Formula & System & Method & Remark & ΔE vs. N(ads) [eV] \\
\hline
Pt(111) with subsurface interstitial N & least tightly bound of 2 adsorbed N per cell (4.2 per nm²), incorporated at its most favorable site up to 2.15 Å into the slab, with the others kept on the surface & rev-vdW-DF2 & this method missed its lab check on pure metals; reference state: metastable, as a structure with two adatoms bonded lies lower & 0.64 \\
W(110) with subsurface interstitial N & weakest-bound N at 5.3 atoms/nm² (3/cell), most stable site at 2.15–4.3 Å depth, others still adsorbed & BEEF-vdW on rescaled rev-vdW-DF2 geometries & the same calculation in rev-vdW-DF2 missed its lab check on pure metals & 2.94 \\
Mo(110) with subsurface interstitial N & weakest-bound N at 10.7 atoms/nm² (6/cell), most stable site at 2.15–4.3 Å depth, others still adsorbed & r2SCAN+rVV10 on rescaled rev-vdW-DF2 geometries & the same calculation in rev-vdW-DF2 missed its lab check on pure metals; a whole plane shifted sideways, so it may depend on the slab's size & 0.56 \\
interstitial N in the subsurface of Al-terminated RuAl(100) & weakest-bound N at 5.6 atoms/nm² (4/cell), most stable site at 2.15–4.3 Å depth, others still adsorbed & BEEF-vdW on rescaled rev-vdW-DF2 geometries & the same calculation in rev-vdW-DF2 missed its lab check on pure metals & 1.25 \\
Rh(111) with subsurface interstitial N & weakest-bound N at 5.3 atoms/nm² (3/cell), most stable site at 2.15–4.3 Å depth, others still adsorbed & rev-vdW-DF2 & this method missed its lab check on pure metals & 1.84 \\